Within DFT (LDA), orthorhombic Hg₅S₂Se₂Te (No. 44) is found to have a volume of 28 Å³ per atom.

Within DFT-r2SCAN, rhombohedral Al-Sn compound Al₆Sn₅ (No. 167) is found to have an energy of formation of 0.2 eV per atom.